compound; system; theory; remark; change in ideal work of separation per segregant atom, Rice-Wang thermodynamic model, segregant remaining at its as-fractured site (negative if embrittling) [eV]
(111) twin boundary in MnP-type NiSi with interstitial O; areal solute density 1/1.14 nm⁻²; RPBE; "not checked against measurements; the cut leaves faces that lie above the crystal's plain ones"; -1.30